{"compound": "ZnCd2SSe2", "space_group": "P3m1", "method": "r2SCAN", "softest optical mode frequency at q = 0 (negative if unstable) [1/cm]": -67.20}